formula	system	functional	lowest unoccupied level of the slab (after the step, with any gaseous product gone, relative to vacuum) [eV]
(101) face of α-cristobalite (SiO2) bearing 4.9 single silanols (≡Si–OH) per square nanometre	reaction Zn-O-H* + Zr(NMe2)4 → Zn-O-Zr(NMe2)3* + HNMe2 (next cycle's ligand exchange; following O-H* + ZnMe2 → O-ZnMe* + CH4 and then O-ZnMe* + H2O → O-Zn(OH)* + CH4; the grafted Zn is bonded to one O and one OH of the surface), in-plane supercell area of 1.63 nm²	HSE06-D3(BJ)//r2SCAN+rVV10	-0.86